formula	system	functional	result
gaseous Si2H5⁻	singlet, anion of: disilanyl radical	ωB97X-D3(BJ)	Hirshfeld charge of the central Si atom -0.37 e; Hirshfeld charge on each terminal H atom bonded to the central Si -0.14 e; silyl Hirshfeld charge -0.34 e
gaseous SiMe2(OSiH3)⁻	singlet, anion of: dimethyl(siloxo)silicon	ωB97X-D3(BJ)	Hirshfeld charge of the central Si atom -0.06 e; sum of Hirshfeld atomic charges within each CH3 ligand -0.25 e; Hirshfeld charge on the siloxo ligand -0.44 e
gaseous SiCl3(OSiMe3)⁻	doublet, anion of: trichloro(trimethylsiloxy)silane	ωB97X-D3(BJ)	Hirshfeld charge of the central Si atom 0.23 e; lowest Cl Hirshfeld atomic charge -0.34 e; Hirshfeld charge of the most positive chlorine atom -0.23 e; Hirshfeld charge on the trimethylsiloxo ligand -0.35 e; Hirshfeld spin population on the central Si atom 0.54; lowest Hirshfeld spin population (N_α − N_β) on one Cl atom 0.06
gaseous Si(CH2SiMe3)Cl3⁻	doublet, anion of: trichloro(trimethylsilylmethyl)silane	ωB97X-D3(BJ)	Hirshfeld charge of the central Si atom 0.18 e; Hirshfeld charge on the trimethylsilylmethyl ligand -0.29 e; lowest Cl Hirshfeld atomic charge -0.32 e; Hirshfeld charge of the most positive chlorine atom -0.24 e; Hirshfeld spin population on the central Si atom 0.54; Hirshfeld spin population on the trimethylsilylmethyl ligand 0.06
gaseous SiH3(hmds)⁺	doublet, cation of: (bis(trimethylsilyl)amino)silane	ωB97X-D3(BJ)	Hirshfeld charge of the central Si atom 0.43 e; Hirshfeld charge on each terminal H atom bonded to the central Si -0.03 e; Hirshfeld charge on the bis(trimethylsilyl)amido ligand 0.68 e; Hirshfeld spin population on the central Si atom 0.04; Hirshfeld N_α − N_β for each terminal H on the central Si 0.03; Hirshfeld spin population on the bis(trimethylsilyl)amido ligand 0.90
gaseous Si(SiCl3)Cl⁺	doublet, cation of: chloro(trichlorosilyl)silicon	ωB97X-D3(BJ)	Hirshfeld charge of the central Si atom 0.51 e; Hirshfeld charge on the trichlorosilyl ligand 0.41 e; Hirshfeld partial charge on the terminal chlorine bound to the central silicon 0.08 e; Hirshfeld spin population on the central Si atom 0.59; Hirshfeld spin population on the trichlorosilyl ligand 0.31; Hirshfeld spin population on the terminal Cl atom bonded to the central Si 0.10